First-principles data

La3Y2GaO9 (space group P3m1) by M11 → computed smallest direct gap 8.262 eV